According to r2SCAN on HSE06 geometries, the F_i–F_i pair in IGZO in P2/m (Ga and Zn ordered in rows, charge -1, spin 1/2, about Cs symmetry, nucleus: F with 1 Ga at 1.89 Å and 1 Zn at 1.99 Å, part of the defect, 2.61 Å from the atom with the most spin, mean of 2 alike) (remark: this charge is never the stable one) has an atomic spin population (Voronoi partitioning) of 0.003 electrons.
According to r2SCAN-D4//ωB97X-D3(BJ), the gas-phase reaction HN(CH3)2 + cyclo[NHSiH2NHSiH2] → CH3N(CH3)SiH2NHSiH2NH2 (second reactant: a molecular model of a silazane ring of two Si; surface modeled: silicon nitride) (remark: not checked against measurements; a structure keeps a stray imaginary mode) has an enthalpy of the singlet transition state relative to the separated reactants at 298 K of 21.2 kJ mol⁻¹.
At the RPBE//rev-vdW-DF2 level, Ir(C2H4)2Cp adsorbed on Si-terminated IrSi(011) (axes b < a < c) (remark: the same calculation in rev-vdW-DF2 missed its lab check; an adsorbed state has a lower form, perhaps behind a barrier) shows a formation energy (against Ir(C2H4)2Cp(g)) of 0.32 eV and an energy of formation from Ir(s), CH4(g) and H2(g) of 12.00 eV.
According to HSE06 on r2SCAN+rVV10 geometries, a free-standing ZrO2 slab (parent phase: polar orthorhombic Pca21, orientation: (010), cation layers: 6) (polar axis c, with 2 × (O added as a peroxide) on each face per 27 Å² cell) (remark: not checked against measurements) has a specific surface energy (mean of both faces, relative to the crystal and free O2 at 0 K) of 2.1 J m⁻², an energy with respect to the bulk monoclinic (P21/c) phase and isolated O2 at 0 K of 635.5 meV per cation, a ΔE_bulk of the parent phase relative to the m-phase (P21/c) of 62.7 meV per cation, a surface peroxide formation energy E_f per extra O atom (bare slab reference, O2 reservoir, negative if favorable) of 0.258 eV, an absolute value of the vacuum-level discontinuity across the film of 0.02 eV and a shift in bulk-based ionization potential from the bare-slab value (averaged over both surfaces) of 1.83 eV.
According to rev-vdW-DF2, the reaction Co(Cp)* + O* → Co(cyclo[CCHCHCHCH])* + OH* on Co(0001) (remark: this method missed its lab check) has a barrier height from the separately adsorbed reactants of 1.46 eV.
According to r2SCAN+rVV10, pseudomorphic Pd on TiN(111), θ_O = 1 ML on the sites of the next N plane (2 monolayers) (remark: an idealized termination) has a surface work function of 5.22 eV, a minimum first-layer–substrate O distance of 2.18 Å, a Bader atomic charge averaged over the first layer of 0.17 e, an absolute value of the Hirshfeld-projected spin moment per atom, top layer of 0.44 Bohr magnetons and a surface d-band center vs. EF, top layer of -1.63 eV.
At the r2SCAN level, an O atom (bonded to 2 In and 2 Zn; 2.61 Å from the defect) at an O vacancy holding two H (charge 0; as two H on metals; the missing O was bonded to 1 In, 1 Ga and 2 Zn; nearest metals In at 1.9 Å, Ga at 2.0 Å, Zn at 2.1 Å, Zn at 2.2 Å and Zn at 3.6 Å) in a-In–Ga–Zn–O with cation ratio In:Ga:Zn = 2:1:1 (remark: not checked against measurements; a learned potential made the glass; with the core hole its sign may differ) shows an initial-state contribution to the O 1s binding energy shift from the average over O atoms in the defect-free film of -0.30 eV and a defect-induced initial-state shift in the O 1s binding energy of the same atom of -0.11 eV.
At the RPBE on rescaled rev-vdW-DF2 geometries level, Sn_Al in Al3Ti(110) (Al termination, depth 5.4 Å) (remark: the same calculation in rev-vdW-DF2 missed its lab check on pure metals) shows a substitution energy E_sub (Sn from solid α-Sn, Al to solid Al) of 0.52 eV.
According to r2SCAN ΔSCF on r2SCAN+rVV10 geometries, a Zr atom (bonded to 4 N, and to O of the surface) of intact adsorbed Zr(NMe2)4 on amorphous HfO2 surface at a coverage of 6.7 OH per nm² (coverage 0.84 per nm²) (remark: not checked against measurements; one small patch, and a learned potential made the glass; at best metastable, as a reacted form is lower; a bond of the surface opens; less sure for a transition metal in a compound) has a core-level Zr 3d5/2 binding-energy shift (relative to Zr bonded to 4 N in gaseous Zr(NMe2)4) of -0.04 eV, an initial-state part of the Zr 3d5/2 shift (relative to Zr bonded to 4 N in gaseous Zr(NMe2)4) of 0.75 eV and a final-state (screening) part of the Zr 3d5/2 shift (relative to Zr bonded to 4 N in gaseous Zr(NMe2)4) of -0.79 eV.
According to B3LYP-D4/C-PCM, the first transition state in the aqueous cleavage of the Si-Si bond of SiF3-SiH3 (a cluster model of silicon) by water (3 further explicit waters, in pure water, associative path; at this point: Si-O forms and H transfer) has a distance between the central Si and the leaving Si of 2.346 Å, an imaginary-mode frequency νi (magnitude) of 180 cm^-1, an interatomic distance r(Si-O) for the developing bond of 2.301 Å and an angle between the forming bond and the leaving-group bond of 177 °.
At the r2SCAN+rVV10 level, Zr(NEtMe)4 adsorbed on bare bixbyite Y2O3(111) (coverage 0.52 per nm², intact) shows a net Bader charge of the adsorbate of -0.14 e and an adsorption-induced change in vacuum level, ΔE_vac of -0.20 eV.
At the r2SCAN+rVV10 level, the etch step *Ir + *Cl → IrCl(g) (the Ir is an adatom, and takes Cl from the terrace) on Ir(111) with a terrace Cl coverage of 1.0 nm⁻² (1.02 nm² cell) (remark: not checked against measurements) shows an E_rxn to the adsorbed product state of -0.37 eV and an energy change to the adsorbed product in its lowest-energy binding mode found of -1.03 eV.
According to HSE06, ZrGa in I4_1/amd (r2SCAN structure) has an average carrier speed at the Fermi level of 5.09 ×10⁵ m/s.
At the HISS level, Ag_i in alpha-quartz silica in P3_221 (net spin 1 μB at charge 0 and 0 μB at charge -1, in a metastable form at charge 0) (remark: one charge is never the lowest (negative U); this method missed its lab check) shows a (0/-1) CTL above the VBM of 4.69 eV and a (0/-1) CTL below the CBM of 4.28 eV.
According to HSE06-D3//r2SCAN+rVV10, CF3COOH adsorbed on β-Si3N4(0001) with 6.0 F and 6.0 NH per nm² (coverage 0.67 per nm², intact) (remark: not checked against measurements) has an adsorption energy (negative if bound) of -0.56 eV.
According to rev-vdW-DF2, an ordered monolayer of the phosphonic acid C2H7O3P (R-PO(OH)2 → RPO3H* + H*, R = ethyl, H* on a surface anion) on pristine Cu2O(111) (remark: not checked against measurements; a non-stoichiometric surface may be more stable; a small difference, which magnifies errors; at one density or more, not every molecule is bonded to the surface; at one density or more, protons moved, so the layer isn't quite the equation's product; at one density or more, includes a rearrangement of the surface) has a differential reaction energy per molecule from 3.23 to 4.84 molecules/nm² (negative = favorable) of -1.6 eV.